Calculated properties

amorphous Ga-Zn-O with Ga:Zn = 5:1, O atom (bonded to 3 Ga; 3.39 Å from the defect) at interstitial H (charge -1; as a hydroxyl; nearest metals Zn at 2.5 Å, Ga at 2.5 Å, Ga at 2.5 Å, Ga at 2.6 Å and Ga at 2.8 Å) by HSE06 on r²SCAN geometries (remark: such values missed their lab check; a learned potential made the glass; metals trap two of the electrons; includes a lasting rearrangement of the glass) → ¹⁷O quadrupole coupling constant (C_Q) 6.00 MHz
amorphous In-Ga-O with In:Ga = 2:1, O atom (bonded to 2 In and 1 Ga at 1.88 to 2.15 Å), melt-quench model no. 6, without defects by LAK on r²SCAN geometries (remark: such values missed their lab check; a learned potential made the glass) → ¹⁷O quadrupole coupling constant (C_Q) 2.95 MHz
amorphous In-Ga-Zn-O (In:Ga:Zn = 2:1:3), O atom (bonded to 2 In and 2 Zn at 1.90 to 2.21 Å), melt-quench model no. 6, without defects by r²SCAN with semicore states (remark: such values missed their lab check; a learned potential made the glass) → ¹⁷O quadrupole coupling constant (C_Q) 3.32 MHz
amorphous In-Ga-O with In:Ga = 1:5, O atom (bonded to 1 In and 2 Ga at 1.85 to 2.05 Å), melt-quench model no. 8, without defects by r²SCAN with semicore states (remark: such values missed their lab check; a learned potential made the glass) → ¹⁷O quadrupole coupling constant (C_Q) 5.04 MHz